Computed values

formula, symmetry, method, remark, highest zone-center phonon frequency [cm-1]
ordered AlP₀.₅As₀.₅, #160, PET-OMat-S (machine-learned potential), without LO-TO splitting, 408
CoPd₂Ni, #47, EAM (force field), without LO-TO splitting, 257